Simulation summary

compound  space group  system  functional  remark  computed band gap Eg [eV]  observed
P2 Ta1  C2/m  -  LAK  -  0.00  -
baddeleyite-type TiO₂(001)  P2₁/c  10.0 Å slab  HSE06  doubtful: the cells may differ in a second way, such as a distortion that only some of them made, so their differences needn't come from the stated change  4.24  bulk TiO2 (phase not stated): band gap 3.2 eV (bulk)